* monoclinic HfO<sub>2</sub>, Ag interstitial defect, total magnetic moment 1 μB for q = +2 and 0 μB for q = +1: HSE06 transition level above valence band (+2/+1) 1.51 eV, transition level below conduction band (+2/+1) 4.21 eV